First-principles data

bare Mo(110), reaction SiMe3(NHSiMe3) → C6H18NSi2* + H* (by C-H scission; SiMe3(NHSiMe3) = hexamethyldisilazane), 1.12 nm² cell by r2SCAN+rVV10 => Bader charge of the reacting Mo atom at the transition state 0.22 e, Bader charge of the reacting C atom at the transition state -1.01 e, Bader charge of the reacting H atom at the transition state -0.14 e